Q: What does DFT (r2SCAN) give for the (100) surface of monoclinic W8Nb2Ta [#12] (7.8 Å film)?
A: The surface energy per unit area is 3.48 J m⁻².

Task: estimate the DFT (PBEsol) result for tetragonal Ni2CeGe2 [#139] (remark: doubtful).
Answer: DOS within ~0.4 eV of E_F 2.010 states/eV per atom

Task: estimate the PET-OMat-S+D3(BJ) (machine-learned potential) result for Ga substituting for Cd (site 1 of 6) in Cd6ZnS2Se5 [R3m] (1 in 24).
Answer: substitution energy 0.21 eV

Task: estimate the DFT (r2SCAN) result for a zinc substitutional on boron in tetragonal NaBTiO4 [#82] (1 in 5).
Answer: total spin moment m_s of the cell 1 μB and largest single-site spin moment (m_max) 0.070 μB

Q: What does PET-OMat-S (machine-learned potential) give for a lead substitutional on silver in tetragonal GaHg2AgS4 [#121] (1 in 4)?
A: The substitution energy is 0.07 eV.

Q: What does DFT (r2SCAN) give for Y5PtZn4 [P4/mmm]?
A: The atomic volume is 22.3 Å3/atom.

Q: What does DFT-LDA give for orthorhombic Al3B2As5 [#44] (remark: doubtful: it includes the strain energy of another functional's geometry)?
A: The heat of formation is -0.14 eV per atom.

Task: estimate the rMS-RPBEl result for hexagonal IrZrAs [#187] (remark: doubtful: it includes the strain energy of another functional's geometry).
Answer: heat of formation -0.89 eV per atom

Q: What does BLYP give for the (100) surface of tetragonal Ga2Ir2La [#129] (6.4 Å film)?
A: The DOS within ~0.2 eV of E_F is 0.601 states/eV per atom.

Q: What does hybrid DFT (HSE06) give for orthorhombic SnCaBaAsP [#36]?
A: The theoretical band gap is 1.09 eV.

Task: estimate the hybrid DFT (HSE06) result for the (100) surface of Pd4AuIn [C2/m] (4.2 Å film) (remark: doubtful: it includes the strain energy of another functional's geometry).
Answer: surface energy per unit area 1.39 J m⁻²

Task: estimate the DFT (PBEsol) result for the (11-20) surface of SrNiCuSi [R3m] (10.1 Å film).
Answer: DOS within ~0.2 eV of E_F 0.642 states/eV per atom

Task: estimate the optB88-vdW result for the (101) surface of tetragonal AlRu3Ta2 [#123] (11.8 Å film) (remark: doubtful: it includes the strain energy of another functional's geometry).
Answer: surface energy per unit area 3.06 J m⁻²

Q: What does WC give for the (001) surface of orthorhombic GaAuZr [#62] (11.8 Å film) (remark: doubtful: it includes the strain energy of another functional's geometry)?
A: The surface energy per unit area is 2.05 J m⁻².

Q: What does vdW-DF3-opt2 give for the (110) surface of tetragonal Ir3HfSc2 [#123] (6.6 Å film) (remark: doubtful)?
A: The DOS within ~0.2 eV of E_F is 0.669 states/eV per atom.

Q: What does SevenNet-0 (machine-learned potential) give for rhombohedral Al3Cu3Ni [#160]?
A: The heat of formation is -0.21 eV per atom.

Q: What does SevenNet-0 (machine-learned potential) give for the (010) surface of monoclinic PtLa2Si2 [#12] (8.6 Å film)?
A: The surface energy per unit area is 0.92 J m⁻².

Task: estimate the hybrid DFT (HSE06) result for Cd substituting for Sn (site 5 of 5) in Zr4NbNi5Sn5 [R3m] (1 in 15).
Answer: DOS within ~0.4 eV of E_F 0.162 states/eV per atom

Task: estimate the HSEsol result for Bi substituting for Ge (next to 2 Ge, 3 Si and 5 W) in W4MoGe5Si5 [P1] (1 in 10).
Answer: DOS within ~0.4 eV of E_F 0.135 states/eV per atom

Task: estimate the hybrid DFT (HSE06) result for the (100) surface of tetragonal MgCaBa6 [#139] (12.7 Å film).
Answer: DOS within ~0.2 eV of E_F 1.128 states/eV per atom

Q: What does hybrid DFT (HSE06) give for tetragonal AlMn2Si [#123]?
A: The DOS within ~0.2 eV of E_F is 0.312 states/eV per atom, the spin polarisation in the vicinity of the Fermi level is -79.43 % and the largest single-site spin moment (m_max) is 1.559 μB.

Q: What does r²SCAN+rVV10 give for a neutral zinc vacancy defect in cubic ZnFe4W [#216] (24-atom cell, from the pure elements)?
A: The formation energy is 2.76 eV.

Q: What does AM05 give for a hafnium substitutional on yttrium in monoclinic YNaPO4F [#12] (1 in 4)?
A: The total spin moment m_s of the cell is 0.999 μB.

Q: What does DFT-LDA give for Si substituting for Ga (site 5 of 6) in Ga6TeSe2S3 [P3m1] (5.56% Si) (remark: doubtful)?
A: The total spin moment m_s of the cell is 0.000 μB and the largest single-site spin moment (m_max) is 0.000 μB.